Compound, Symmetry, Case, Theory, Remark, Result
diamond cubic Si, Fd-3m, "Al_Si-Naᵢ, ground-state structure at each charge state q", DD-r2SCAN, -, "relaxation volume of the defect with charge 0 18.9 Å³; rate of change of formation energy with (001) in-plane biaxial tensile strain at charge 0 -147 meV/%; lowest slope of formation energy vs. tensile strain among defect orientations, uniaxial stress along [110], charge 0 -73 meV/%; maximum ∂E_form/∂ε over orientations, uniaxial tension along [110] with lateral relaxation, charge state 0 -65 meV/%"
3C-SiC, F-43m, "point defect Clᵢ, most stable configuration on the diffusion path", PBEsol, a rival form or path lies close; not checked against measurements, "V_rel (q = +1, EF = VBM) 17.1 Å³; relaxation volume at charge +1, Fermi level at the bottom of the conduction band 16.5 Å³"
monoclinic HfO2, P21/c, "Mn on Hf's site, in its lowest form at each charge", HSE06, not checked against measurements, "V_rel (q = -1, EF = VBM) -0.3 Å³; relaxation volume at charge -1, Fermi level at the bottom of the conduction band -0.4 Å³"
alpha-quartz SiO2, P3221, "C on Si's site next to interstitial H, in its lowest form at each charge", r2SCAN, not checked against measurements, "V_rel (q = +1, EF = VBM) -13.7 Å³; relaxation volume at charge +1, Fermi level at the bottom of the conduction band 1.2 Å³; gradient of formation energy against tensile biaxial strain, (001) plane, charge +1, p-type limit (EF at VBM) 66 meV/%; dE_f/dε for uniaxial stress ∥ [100] (ε > 0 in tension, q = +1, EF = E_VBM, min. over orientations) -2 meV/%; maximum strain derivative of the defect formation energy over orientations, uniaxial tension along [100], charge state +1, Fermi level at the VBM 74 meV/%"
α-GaN, -, "As_N-V_Ga, ground-state structure at each charge state q", DD-r2SCAN, not checked against measurements, "V_rel (q = -3, EF = VBM) 14.1 Å³; relaxation volume at charge -3, Fermi level at the bottom of the conduction band -4.0 Å³; gradient of formation energy against tensile biaxial strain, (001) plane, charge -3, p-type limit (EF at VBM) -186 meV/%; dE_f/dε for uniaxial stress ∥ [100] (ε > 0 in tension, q = -3, EF = E_VBM, min. over orientations) -82 meV/%; maximum strain derivative of the defect formation energy over orientations, uniaxial tension along [100], charge state -3, Fermi level at the VBM -53 meV/%"
w-AlN, -, "Ge_Al-V_Al, ground-state structure at each charge state q", DD-r2SCAN, not checked against measurements, "V_rel (q = -1, EF = VBM) 3.9 Å³; relaxation volume at charge -1, Fermi level at the bottom of the conduction band -3.2 Å³; gradient of formation energy against tensile biaxial strain, (001) plane, charge -1, p-type limit (EF at VBM) -248 meV/%; dE_f/dε for uniaxial stress ∥ [100] (ε > 0 in tension, q = -1, EF = E_VBM, min. over orientations) -90 meV/%; maximum strain derivative of the defect formation energy over orientations, uniaxial tension along [100], charge state -1, Fermi level at the VBM -88 meV/%"
α-Al₂O₃, R-3c, "N_O-Cuᵢ, ground-state structure at each charge state q", DD-r2SCAN, not checked against measurements, "V_rel (q = +2, EF = VBM) 12.8 Å³; relaxation volume at charge +2, Fermi level at the bottom of the conduction band 28.9 Å³"
HfZrO4, Pc, "vacancy of O next to a vacancy of O, an ordered alloy, in its lowest form at each charge", DD-r2SCAN, not checked against measurements, "V_rel (q = +1, EF = VBM) -3.0 Å³; relaxation volume at charge +1, Fermi level at the bottom of the conduction band -0.9 Å³"